{"compound": "Pd5AuIn6", "space_group": "P2/m", "method": "DFT (PBEsol)", "bulk modulus B [GPa]": 126}
{"compound": "SrIr2CuGa4", "space_group": "R-3m", "system": "(11-20)-oriented surface, 6.3 Å thick film", "method": "r2SCAN meta-GGA", "E_surf [J m-2]": 1.06}
{"compound": "WCo", "space_group": "P63/mmc", "system": "(10-10)-oriented surface, 8.3 Å thick film", "method": "DFT (PBEsol)", "computed VBM–CBM gap [eV]": 0.00}
{"compound": "MnCoCdSi", "space_group": "P4mm", "system": "(110)-oriented surface, 3.9 Å thick film", "method": "DFT-LDA", "remark": "doubtful: it includes the strain energy of another functional's geometry", "E_surf [J m-2]": 1.94}
{"compound": "IrIn2BiO8", "space_group": "Cmmm", "method": "HSE06 hybrid DFT", "remark": "not the ground state", "average volume per atom [Å^3/atom]": 12.5}
{"compound": "BeCdSe2", "space_group": "P-4m2", "system": "neutral cadmium monovacancy (V_Cd), 32-atom cell, chemical potentials of the pure elements", "method": "r2SCAN meta-GGA", "formation energy E_f [eV]": 2.96}
{"compound": "Y6AsSe5", "space_group": "C2/m", "system": "(010)-oriented surface, 18.1 Å thick film", "method": "HSE12s", "DOS within ~0.2 eV of EF [states/eV per atom]": 0.412}
{"compound": "Li2LaAlO4", "space_group": "I-42m", "method": "HSE12", "computed widest gap in the density of states around EF [eV]": 7.103, "computed highest occupied to lowest unoccupied eigenvalue gap [eV]": 7.103}
{"compound": "cotunnite PbCl2", "space_group": "Pnma", "system": "(001)-oriented surface, 10.0 Å thick film", "method": "r2SCAN meta-GGA", "VBM depth below vacuum [eV]": 7.43}
{"compound": "NbFeNiGa", "space_group": "I-4m2", "system": "(100) surface, 5.8 Å film", "method": "DFT (PBEsol)", "work function φ [eV]": 4.30}
{"compound": "InAl5N3P3", "space_group": "P3m1", "method": "DFT-LDA", "DOS within ~0.4 eV of EF [states/eV per atom]": 0.094}
{"compound": "CdI2", "system": "neutral iodine monovacancy (V_I) in a sheet, 36 atoms per supercell", "method": "HSE06 hybrid DFT", "work function φ [eV]": 3.71}
{"compound": "Ti8C3N4", "space_group": "C2/m", "method": "HSE06 hybrid DFT", "DOS within ~0.4 eV of EF [states/eV per atom]": 0.241}
{"compound": "KCrS2", "space_group": "P-3m1", "system": "(11-20) surface, 7.2 Å film", "method": "HSE06 hybrid DFT", "total magnetic moment per atom [μB/atom]": 0.75}
{"compound": "Ti4Nb2CN5", "space_group": "C2/m", "method": "HSEsol", "DOS within ~0.4 eV of EF [states/eV per atom]": 0.328}
{"compound": "HfVGe", "space_group": "P4/nmm", "system": "(100)-oriented surface, 3.7 Å thick film", "method": "vdW-DF3-opt1", "work function φ [eV]": 4.11}
{"compound": "Ti3Ni4Si4", "space_group": "C2/m", "system": "manganese on the titanium site (Mn_Ti) (6-fold site), 1 out of 9", "method": "DFT (PBEsol)", "remark": "doubtful: the moment doesn't fit the electron count, so bands are partly filled on this k-mesh", "net spin magnetic moment per cell [μB]": 3.218, "largest on-site spin moment [μB]": 3.063}
{"compound": "HfTi2Si3", "space_group": "C2", "method": "LAK", "DOS within ~0.4 eV of EF [states/eV per atom]": 0.384}
{"compound": "FeCo8Ni3", "space_group": "P-31m", "system": "neutral Fe-on-Ni antisite (site 1 of 2), 36-atom cell, from the pure elements", "method": "PET-OMat-S (machine-learned potential)", "formation energy E_f [eV]": -0.10}
{"compound": "NbVO5", "space_group": "C2", "system": "neutral vanadium-on-niobium antisite, 28 atoms per supercell", "method": "HSE06 hybrid DFT", "computed widest gap in the density of states around EF [eV]": 2.792, "computed highest occupied to lowest unoccupied eigenvalue gap [eV]": 2.792}
{"compound": "Hf3Te2", "space_group": "I4/mmm", "system": "selenium on the tellurium site (Se_Te), 1 out of 10", "method": "HSE06+D3(BJ)", "DOS within ~0.4 eV of EF [states/eV per atom]": 0.367}
{"compound": "Ba3MgAg2", "space_group": "P4/mmm", "method": "DFT (PBEsol)", "lowest zone-center optical phonon frequency (negative if imaginary) [1/cm]": 39.41}
{"compound": "Sr2Au3Al6", "space_group": "P-62m", "method": "r2SCAN meta-GGA", "average volume per atom [Å^3/atom]": 21.3}
{"compound": "GaAl2As3", "space_group": "Pmn21", "method": "HSE06 hybrid DFT", "average volume per atom [Å^3/atom]": 22.9}